Computed values

baddeleyite (ZrO2), Ge–Ga complex (GeZr–GaZr), charge 0, spin 1/2, about C1 symmetry, nucleus: Zr with 7 O at 2.07 to 2.24 Å, 3.89 Å from the atom with the most spin / PBEsol on HSE06 geometries (remark: a lower, rearranged state exists) / ⁹¹Zr nuclear quadrupole coupling constant (NQCC): -31.0 MHz / ∫(ρ↑ − ρ↓) dV over the atom's Voronoi cell: 0.001 electrons